compound & space group & case & functional & remark & substitutional energy [eV] \\
\hline
trigonal Cu2InGaO4 & P-3m1 & point defect Si_Ga, substituted fraction x = 1/4 & LDA & doubtful: it includes the strain energy of another functional's geometry & -0.44 \\
rhombohedral InAl3O6 & R3 & point defect Ge_Al (site 1 of 3), substituted fraction x = 1/12 & PBE+D3(BJ) & - & 5.82 \\
cubic BaSrTiSnO6 & F-43m & point defect K_Ba, substituted fraction x = 1/4 & PET-OMat-S (machine-learned potential) & - & 3.73 \\
trigonal magnesium silicon nitride & P3m1 & point defect C_N (3-fold site), substituted fraction x = 1/18 & r2SCAN+D3(BJ) & - & 2.77 \\
rhombohedral Li2NbBiO6 & R3 & point defect Mo_Bi, substituted fraction x = 1/4 & PBE & doubtful: it includes the strain energy of another functional's geometry & -5.50 \\
rhombohedral zinc zirconate & R3c & point defect In_Zn, substituted fraction x = 1/8 & PBEsol & - & 1.81 \\
orthorhombic gallium(III) nitride & Cmc21 & point defect C_N, +1.5% (11-20) epitaxial strain, dopant fraction 1/16 & MACE-MPA-0 (machine-learned potential) & - & 2.58 \\
hexagonal WMoS2Se2 & P-6m2 & point defect Sb_W, substituted fraction x = 1/4 & PBE & doubtful: it includes the strain energy of another functional's geometry & 4.81 \\